First-principles data

DFT-r2SCAN predicts that layered hexagonal (held flat) AlN with Si on 18.8% of the cation sites and compensating vacancies on 6.25% of the cation sites (stress-free, one quasi-random Al36Si9N48 cell) (remark: not checked against measurements) has an E − Ewz of 241.5 meV per formula unit.
r2SCAN+rVV10 predicts that layered hexagonal (held flat) Zn0.67Mg0.33O with Be on 8.33% of the cation sites (stress-free, one quasi-random Zn28Mg16Be4O48 cell) (remark: not checked against measurements) has an E − Ewz of 73.7 meV per formula unit.
r2SCAN+rVV10 gives GaN with 33.3% cation-site La doping in the layered-hexagonal (h-BN-type) phase, layers held planar (0 GPa, Ga32La16N48 quasirandom supercell, single configuration) (remark: not checked against measurements) an E − Ewz of 295.5 meV per formula unit.
HSE06 on r2SCAN+rVV10 geometries gives zinc blende AlN co-doped with 8.33% Ca and 4.17% Ta on the cation sites (0 GPa, Al42Ca4Ta2N48 quasirandom supercell, single configuration) (remark: not checked against measurements) an E − Ewz of 109.3 meV per formula unit.
DFT-PBEsol predicts that rs-AlN with 41.7 cation% Lu (0 GPa, Al28Lu20N48 quasirandom supercell, single configuration) (remark: the same calculation in r2SCAN+rVV10 missed its lab check) has an E − Ewz of 132.4 meV per formula unit.
HSE06 on r2SCAN+rVV10 geometries gives zinc blende AlN co-doped with 25% Mg and 12.5% Ta on the cation sites (0 GPa, Al30Mg12Ta6N48 quasirandom supercell, single configuration) (remark: not checked against measurements) an E − Ewz of 96.7 meV per formula unit.
DFT (LDA) predicts that zinc blende AlN with B on 25% of the cation sites (stress-free, one quasi-random Al36B12N48 cell) (remark: not checked against measurements) has an E − Ewz of 4.6 meV per formula unit.
HSE06 on r2SCAN+rVV10 geometries gives AlN with 25% cation-site Y doping in the layered-hexagonal (h-BN-type) phase, layers held planar (0 GPa, Al36Y12N48 quasirandom supercell, single configuration) (remark: not checked against measurements) an E − Ewz of 226.5 meV per formula unit.
DFT (LDA) gives layered hexagonal Al0.67Sc0.33N with Hf donors on 6.25% of the cation sublattice and compensating metal-site vacancies on 2.08% of it, flat layers imposed (0 GPa, Al28Sc16Hf3N48 quasirandom supercell, single configuration) (remark: not checked against measurements) an E − Ewz of 9.8 meV per formula unit.
DFT-PBEsol predicts that rock salt GaN with Sc on 37.5% of the cation sites (stress-free, one quasi-random Ga30Sc18N48 cell) (remark: the same calculation in r2SCAN+rVV10 missed its lab check) has an E − Ewz of 275.7 meV per formula unit.
DFT-PBEsol predicts that zinc blende AlN co-doped with 33.3% Ca and 16.7% V on the cation sites (0 GPa, Al24Ca16V8N48 quasirandom supercell, single configuration) (remark: not checked against measurements) has an E − Ewz of 31.7 meV per formula unit.
DFT-r2SCAN predicts that layered hexagonal (held flat) Al0.75Sc0.25N with Zr on 12.5% of the cation sites and compensating vacancies on 4.17% of the cation sites (stress-free, one quasi-random Al28Sc12Zr6N48 cell) (remark: not checked against measurements) has an E − Ewz of 77.1 meV per formula unit.